[DFT-HSE06] α-gallium mononitride, (Ca_Ga + Al_Ga) complex, charge +1, spin 1, about C1 symmetry, nucleus: Ga with 4 N at 1.93 to 1.96 Å, 1.96 Å from the atom with the most spin (remark: the isotropic part lacks core polarization): ⁶⁹Ga isotropic hyperfine coupling = -50.8 MHz, ⁶⁹Ga anisotropic hyperfine parameter b (A∥ = a + 2b) = 0.93 MHz
[optB88-vdW//rev-vdW-DF2] HCl/Si-terminated NbSi₂(101̄2) with an F precoverage of 13.7 nm⁻², periodic surface cell of 1.53 square nanometres (remark: the same calculation in rev-vdW-DF2 missed its lab check on clean surfaces; the surface itself rearranges; may include a further rebuilding of the surface): adsorption energy (negative values indicate binding) = -0.34 eV, change in E_ads with respect to the pristine surface (positive = less strongly bound) = -0.07 eV
[r2SCAN molecular dynamics] amorphous Al₂O₃ bearing F, in a rearranged configuration, one impact of a neutral 50 eV Ar atom, normal incidence, aimed 0.1 Å from the highest atom (F), path passing 0.07 Å from F 1.3 Å above the top and 0.98 Å from Al at the top, slab at 0 K, depth below the host's highest atom (negative above) (remark: one trajectory, not a mean; a learned potential made the glass): shortest projectile–atom distance in the 0.8 fs snapshot = 3.22 Å, shortest projectile–atom distance in the 5 fs snapshot = 2.57 Å, shortest projectile–atom distance in the 9.2 fs snapshot = 1.94 Å, shortest projectile–atom distance in the 14.3 fs snapshot = 1.36 Å, shortest projectile–atom distance in the 16.2 fs snapshot = 1.30 Å, shortest projectile–atom distance in the 22.5 fs snapshot = 1.77 Å
[HSE06-D3(BJ)//r2SCAN+rVV10] Si₀.₅Ge₀.₅(100)-2×1 with one Cl saturating the dangling bond of each dimer atom, etch step (*Ge)2(*GeCl)SiCl + Cl2(g) → (*Ge)2SiCl2 + *GeCl2 (Cl2 breaking the Si-Ge dimer bond), fourfold-coordinated Si, initially 2.04 Å from Cl and 2.38/2.39/2.46 Å from its Ge neighbors, 2.46 Å bond dissociates, 1.22 nm² simulation cell (remark: its k-points omit Γ, so the gap may be too wide; one random arrangement of the alloy): calculated electronic gap of the starting thin slab model, counting surface states = 1.89 eV, highest occupied level of the slab relative to the vacuum level before reaction = -6.59 eV, energy of the lowest unoccupied state of the initial slab, referenced to vacuum = -4.69 eV, calculated electronic gap of the thin product slab (surface states included, no gas-phase products present) = 1.89 eV, E_HOMO of the reacted slab (E_vac = 0, any gas product removed) = -6.58 eV, slab LUMO energy vs. vacuum after reaction, with any gas-phase product removed = -4.68 eV
[r2SCAN+rVV10] scandium and molybdenum co-doped HfO₂, monoclinic P21/c polymorph, 12.5% and 6.25% of cation sites respectively, relaxed lattice parameters and positions (zero stress), one Hf₂₆Sc₄Mo₂O₆₄ SQS, no configurational averaging (remark: not checked against measurements): calculated energy band gap (counting any defect levels) = 1.95 eV
[optB86b-vdW on r2SCAN geometries] Ta2N (space group P-31m), interstitial V (remark: not checked against measurements): heat of solution of V from bulk vanadium = 6.40 eV
[r2SCAN+rVV10] β-Si3N4(0001) with 6.0 NH2 and 6.0 NH per nm², band of the Hf-N stretch of N bonded to two C and Hf (one mode per cell) at the reacting site before the step N-Hf(NH2)(NEtMe)2* + NH3 → N-Hf(NH2)2(NEtMe)* + HNEtMe (earlier: Hf(NEtMe)4 binds at N-H and loses NEtMe as HNEtMe, then NH3 replaces the grafted group's NEtMe with NH2, releasing HNEtMe), 1.5 nm² cell: average length of the stretching bonds = 2.065 Å, Cartesian interatomic force constant along the bond = 14.9 eV/Å²
[DFT-r2SCAN] amorphous mixed oxide of indium, gallium and zinc in the atomic proportions 2:3:1, Ga atom (bonded to 4 O and 1 H; to 5 O without the defect; 1.92 Å from the defect) at an O vacancy holding one H (charge -1; as H on metal; the missing O was bonded to 1 In, 2 Ga and 1 Zn; nearest metals Zn at 1.6 Å, Ga at 2.0 Å, Ga at 2.1 Å, In at 2.5 Å and Ga at 2.9 Å) (remark: such values missed their lab check; a learned potential made the glass; it may ionize in a larger cell; metals trap two of the electrons, and in HSE06 such forms are almost never as stable as charge +1): gallium-71 quadrupolar coupling C_Q = 23.1 MHz, EFG asymmetry parameter η = 0.70